4H-SiC, Ru_C center, 4H polytype, quasi-cubic (k) C site, neutral, averaged over directions by PBEsol (partly with r²SCAN force constants) + T-matrix and Boltzmann transport (remark: the same calculation in r2SCAN missed its lab check; from a small supercell, whose images affect the defect strongly) → concentration of defects at which the phonon thermal conductivity at room temperature falls by 10% 2.7e+18 cm⁻³, concentration of defects at which the phonon thermal conductivity at room temperature falls by 50% 4.1e+19 cm⁻³
β-Si3N4(0001) with 6.0 NH2 and 6.0 NH per nm², N atom (in C6H16HfN2; bonded to 2 C and Hf; one of 2 alike) of the adsorbed product of the step N-H* + N-Hf(NEtMe)3* → (N)2Hf(NEtMe)2* + HNEtMe (earlier: Hf(NEtMe)4 binds at N-H and loses NEtMe as HNEtMe), coverage 0.67 per nm² by HSE06 ΔSCF on r²SCAN+rVV10 geometries (remark: its lab check passed, but had no case like this; the product may have lower forms) → binding energy Eb of the nitrogen 1s level with respect to the vacuum level of the surface without adsorbates (calibrated to one measured line) 401.49 eV, N 1s binding energy shift relative to the substrate peak 1.05 eV
polar Pca2₁ phase of ZrO2 with 12.5 cat.% Ce, (111) film at +2% biaxial strain, one quasi-random Zr28Ce4O64 cell, single domain, axis 1 the long one and 3 along the polarization as counted from fluorite by DFT (LDA) (remark: not checked against measurements) → elastic constant C11 323 GPa, elastic constant C22 373 GPa, elastic constant C33 370 GPa, elastic constant C23 131 GPa, elastic constant C13 110 GPa, elastic constant C12 130 GPa
ordered Hf0.5Zr0.5O2 (Pc, monoclinic), C_O-C_O pair, polar orthorhombic phase, Hf and Zr in alternate (001) planes, charge -2, on the O site with 2 Hf at 2.12 to 2.24 Å and 2 Zr at 2.15 to 2.26 Å and the O site with 2 Zr at 2.03 to 2.16 Å and 1 Hf at 2.13 Å by DFT-r2SCAN → Q_Zr (Bader, single atom at r = 2.0 Å from the defect centre) 2.41 e, Q_Hf (Bader, single atom at r = 2.1 Å from the defect centre) 2.43 e, Q_Zr (Bader, single atom at r = 2.4 Å from the defect centre) 2.53 e, average Bader charge of 2 O atoms 2.6 Å from the defect center -1.33 e, Q_Zr (Bader, single atom at r = 2.9 Å from the defect centre) 2.42 e, Q_Hf (Bader, single atom at r = 3.0 Å from the defect centre) 2.55 e
hydrogenated amorphous silicon carbonitride (SiCN:H) with 39% H (modelled as Si36N22C28H54), reaction Si-CH3 + HBr → Si-Br + CH4 of one molecule with one Si-CH3 bond, at one 1.87 Å bond picked as typical, with the attacked Si bonded to 1 H and 3 C, and the leaving C to 3 H and 1 Si at angles of 105°, 113° and 114° to the bond by PBE0-D3(BJ) on r²SCAN+rVV10 geometries (remark: the glass is a bond-switching model; a higher saddle may lie on the way) → calculated HOMO–LUMO gap of the transition-state cell at Γ 5.29 eV
amorphous mixed oxide of indium, gallium and zinc in the atomic proportions 3:1:2, O atom (of a hydroxyl; neighbours Zn at 2.02 Å (which has 4 O), In at 2.13 Å (5 O), In at 2.38 Å (5 O); H at 0.970 Å; 0.97 Å from the defect) at interstitial H (charge +1; as a hydroxyl; nearest metals Zn at 2.5 Å, In at 2.5 Å, Zn at 2.7 Å, In at 2.8 Å and Ga at 3.5 Å), 1 eV broadening, energy scale calibrated to ZnO's measured peak by LAK with a full core hole on r²SCAN geometries (remark: such values missed their lab check; a learned potential made the glass; includes a lasting rearrangement of the glass) → leading-edge position of the O K-edge XAS at σ_abs = 0.25 Mb 533.76 eV, E_centroid (O K-edge XAS, 528–548 eV) 539.43 eV, O K-edge XAS peak position (1st of 3 peaks) 535.4 eV, energy of the 2nd of 3 peaks in the O K-edge XANES 540.0 eV, energy of the 3rd of 3 peaks in the O K-edge XAS spectrum 543.6 eV
the aqueous cleavage of the Si-Si bond of SiH2(OH)-Si(GeH3)3 (a cluster model of SiGe) by F⁻, 3 further explicit waters, etchant at 1 mol/L, associative path by PBE0-D3(BJ)/SMD//B3LYP-D4 (remark: this method missed its lab check; the change with temperature is unreliable) → log10 of the Eyring rate constant per bond (s⁻¹) at 80 °C and 1 M etchant 4.4
bare Cu(111) slab, reaction AcOH → OAc* + H* (by O-H scission; AcOH = acetic acid), 0.88 nm² cell by r²SCAN+rVV10 (remark: this method missed its lab check on barriers) → activation energy Ea referenced to the adsorbed state 0.68 eV, TS energy relative to separated reactants 0.01 eV